Calculated properties

* thermal ALD of Ru on Ru(10-11) using Ru(DMPD)2 and NH3, doses: 10 Pa for 2 s then 100 Pa for 10 s, with 5 s purges, dmpd: 2,4-dimethylpentadienyl: a mean-field microkinetic model on rev-vdW-DF2 (worse than guessing on published processes) (remark: this model missed its lab check; the model has no sink for the precursor's carbon, so any that stays limits growth; self-limited growth, with solid C favoured) net per-cycle Ru growth at 300 °C 0.34 atoms/nm²
* vacancy-compensated Gd-doped HfO2 (monoclinic, P21/c) with 6.25% Gd on cation sites and 1.56% vacancies on O sites, coherent with the (001) plane of the polar phase at +1% biaxial strain, in its own most stable orientation, one SQS supercell (Hf30Gd2O63): PBEsol (remark: not checked against measurements) energy relative to the polar o-phase (Pca2_1) film -43.6 meV per formula unit
* non-crystalline In–Ga–Zn oxide with [In]:[Ga]:[Zn] = 2:3:1, Ga atom (bonded to 4 O; 3.66 Å from the defect) at an O vacancy with one H 2.1 Å away (charge -1; as H on metal; the missing O was bonded to 1 In and 2 Ga; the metals nearest to the vacant site are Ga at 1.6 Å, Ga at 1.6 Å, In at 2.3 Å, Ga at 3.5 Å and Ga at 3.8 Å): HSE06 on r²SCAN geometries (remark: such values missed their lab check; a learned potential made the glass; metals trap two of the electrons, and in HSE06 such forms are almost never as stable as charge +1) quadrupole interaction constant C_Q of the ⁷¹Ga nucleus 16.9 MHz
* diffusion of the pair of substitutional Si and a vacancy on Al sites along the (112)[1-10] symmetric tilt grain boundary in θ-CuAl2: RPBE (remark: not checked against measurements; the defect's lowest form includes an antisite, and might come apart) ΔE_seg (reference: same defect in bulk CuAl2, negative = segregation favored) -1.05 eV
* vanadium nitride (VN) (space group Fm-3m), under uniaxial tension along [110], all other stress components relaxed: PBEsol (remark: in r2SCAN the structure is unstable, or nearly so, even before it's strained) true tensile stress at 30% strain 57.1 GPa, true tensile stress at 32.5% strain 58.4 GPa, true tensile stress at 35% strain 59.1 GPa, true tensile stress at 37.5% strain 59.3 GPa, true tensile stress at 40% strain 59.1 GPa, true tensile stress at 42.5% strain 58.7 GPa
* gas-phase NbH3Cl2···BH3 adduct formed prior to ligand exchange to NbH4Cl and BH2Cl, in the singlet electronic state: r²SCAN-D4//ωB97X-D3(BJ) (remark: not checked against measurements) ΔH(298 K) relative to separated reactants -188.6 kJ/mol
* single In atom on free-standing graphene with a four-atom hole made by removing one C and the three atoms bonded to it, whose 6 rim atoms each carry one H, at the first-order saddle point of the penetration path: r²SCAN+rVV10 shortest In–H interatomic distance 2.36 Å
* clean (100) surface of germanium with p(2×2) ordering of buckled dimers, surface Ge atom (bonded to 3 Ge, and to N of the adsorbate; 0.5 Å below the adsorbate-free surface's top heavy atom; one of 2 alike) beside the adsorbed product of the step Hf(NMe2)3* → Hf(NMe2)2* + NMe2* (earlier: Hf(NMe2)4 dissociates at its bond to NMe2), surface coverage 0.78 nm⁻²: PBEsol ΔSCF on r²SCAN+rVV10 geometries (remark: its lab check passed, but had no case like this; a 3p hole stands in for the 3d one; the product may have lower forms) Ge 3d5/2 core-level binding energy (CLBE, from the surface's pre-adsorption vacuum level, aligned to one measured peak) 34.00 eV, ΔBE(Ge 3d5/2) vs. the substrate peak 0.18 eV
* a Si dangling bond (backed by three Si) near the interface of HfSiO4 on Si(001), 0.5 Å into the Si from interface 2, the lower (001) face of Si against HfSiO4, total charge 0, reaction: Si-Cl + H2O → Si-OH + HCl: RPBE (remark: one path at one site in one model; the climb out of an intermediate well exceeds this barrier; more than one step, with one saddle converged; not checked against measurements) reverse barrier 0.10 eV
* amorphous ternary oxide containing indium and gallium in a mole ratio of 3 to 1, O atom (bonded to 1 In and 2 Ga; 3.04 Å from the defect) at an O vacancy (charge +2; the missing O was bonded to 3 In and 1 Ga; nearest metals Ga at 2.0 Å, In at 2.3 Å, In at 2.7 Å, In at 2.8 Å and In at 3.1 Å): LAK on r²SCAN geometries (remark: such values missed their lab check; a learned potential made the glass) ¹⁷O C_Q 5.12 MHz
* gaseous Co(acac)2, name: bis(acetylacetonato)cobalt: G0W0@ωB97X-D3(BJ)//ωB97X-D3(BJ) (remark: not checked against measurements) binding energy of the occupied level numbered 31 from the HOMO, degenerate sets counted once 16.1 eV, binding energy of the occupied level numbered 32 from the HOMO, degenerate sets counted once 16.2 eV, binding energy of the occupied level numbered 33 from the HOMO, degenerate sets counted once 16.4 eV, binding energy of the occupied level numbered 34 from the HOMO, degenerate sets counted once 16.6 eV, binding energy of the occupied level numbered 35 from the HOMO, degenerate sets counted once 17.4 eV, binding energy of the occupied level numbered 36 from the HOMO, degenerate sets counted once 17.6 eV
* amorphous InGaZnO4 of low density (5.53 g/cm³), In atom (neighbours O at 2.13, 2.17 and 2.17 Å; H at 2.04 Å; nearest metal Ga at 3.35 Å; 2.04 Å from the defect) with the most spin in its sphere at an O vacancy holding one H (charge 0; as H on metal; the missing O was bonded to 4 In; nearest metals In at 2.2 Å, In at 2.3 Å, In at 2.6 Å, In at 2.7 Å and Ga at 3.6 Å): LAK on r²SCAN geometries (remark: a learned potential made the glass; this form is never the stable one in HSE06) s contribution to the local spin moment in the PAW sphere 0.205 electrons, p component of the local spin magnetization in the PAW sphere 0.075 electrons, d spin density integrated over the atom's PAW sphere 0.003 electrons